First-principles data

compound  symmetry  case  theory  result
Co3Fe  Cmmm  (001) biaxial strain, ε = +2.4%  DFT (LDA)  electronic density of states near the Fermi level (within about 0.2 eV) 1.631 states/eV per atom; average Fermi velocity 2.203 10⁵ m/s; spin polarization near E_F -1.94 %; largest atomic spin magnetic moment 1.957 μ_B; E_strained − E_unstrained 12.49 meV per atom; mean in-plane normal stress in the tension-positive convention 8.445 GPa
PtPdTe2  P-3m1  at 1 GPa  DFT-r2SCAN  electronic density of states near the Fermi level (within about 0.2 eV) 0.483 states/eV per atom
epsilon-tantalum nitride  P-62m  (0001) biaxial strain, ε = +1.5%  AM05  electronic density of states near the Fermi level (within about 0.2 eV) 0.099 states/eV per atom; E_strained − E_unstrained 11.31 meV per atom; mean in-plane normal stress in the tension-positive convention 10.35 GPa
Zr2Si3C3Sn2  R3m  on the lattice of Pb2Si3C3Sn2  rev-vdW-DF2  electronic density of states near the Fermi level (within about 0.2 eV) 0.561 states/eV per atom